We ran r2SCAN on Co3GaMg2 [P63/mmc, No. 194] and found that its ρ × λ (worst axis) is 31.0 ×10⁻¹⁶ Ω m² and its transport spin polarization is 48 %. When AsMn2NaO6 [R3, No. 146] is calculated with r2SCAN+U, the convex hull distance ΔE_hull is 45 meV per atom and the mass density is 4.77 g/cm3. We ran r2SCAN+rVV10 on C15H17NO2 [P-1] and found that its average Bader charge of C is 0.16 e, its average Bader charge of H is 0.08 e, its average Bader charge of O is -1.24 e and its average Bader charge of N is -1.33 e. When Au8InSb4 [P-1] is calculated with r2SCAN, the unscreened plasma frequency is 3.74 eV, the v_F,rms is 5.61 ×10⁵ m/s, the ρ_0λ product is 21.5 ×10⁻¹⁶ Ω m², the lowest plasma frequency ω_p is 3.45 eV, the maximum plasma frequency is 4.15 eV and the ρ × λ (best axis) is 18.5 ×10⁻¹⁶ Ω m². We ran r2SCAN+rVV10 on TlMnNbTe3 [P21/m] and found that its mean Bader basin volume V_Bader of Tl is 30.8 Å3, its mean Bader basin volume V_Bader of Mn is 14.5 Å3, its mean Bader basin volume V_Bader of Nb is 16.5 Å3 and its mean Bader basin volume V_Bader of Te is 35.6 Å3. When potassium manganate(V) (K3MnO4) [I-42m, No. 121] is calculated with r2SCAN+U, the largest on-site spin moment (sphere-integrated) is 1.57 μB. We ran r2SCAN on IrRhSc2 [P4/mmm, No. 123] and found that its real permittivity ε′ at 633 nm is -8.4 and its absorptive part ε_2 of the complex permittivity for 633 nm light is 11. When Ba3Bi2FeO9 [P-3m1, No. 164] is calculated with r2SCAN+U, the unscreened plasma frequency is 1.90 eV, the v_F,rms is 5.18 ×10⁵ m/s, the ρ_0λ product is 75.4 ×10⁻¹⁶ Ω m², the lowest plasma frequency ω_p is 1.16 eV, the maximum plasma frequency is 2.18 eV and the ρ × λ (best axis) is 59.3 ×10⁻¹⁶ Ω m². When CoCrFe4 [P4/mmm, No. 123] is calculated with r2SCAN, the elastic stiffness constant C11 is 257 GPa, the elastic stiffness constant C12 is 135 GPa, the elastic stiffness constant C13 is 128 GPa, the elastic stiffness constant C33 is 263 GPa, the elastic stiffness constant C44 is 119 GPa and the elastic stiffness constant C66 is 121 GPa. When Ge2Ni2Zn [P-3m1, No. 164] is calculated with r2SCAN, the unsigned quadrupole coupling constant (QCC) of Zn is 24.8 MHz, the highest pure quadrupole resonance frequency of zinc is 7.43 MHz, the V_zz(Ge) is -11.4 ×10²¹ V/m², the (V_xx − V_yy)/V_zz at the Ge site is 0.00, the unsigned quadrupole coupling constant (QCC) of Ge is 53.9 MHz and the highest pure quadrupole resonance frequency of germanium is 8.99 MHz. We ran HSE06 on NiO8P2Te [P21/m, No. 11] and found that its theoretical min. direct gap is 5.03 eV and its theoretical band gap including spin-orbit coupling is 4.97 eV. When Cu2MnS3 [Cmc21, No. 36] is calculated with HSE06, the theoretical band gap is 0.00 eV.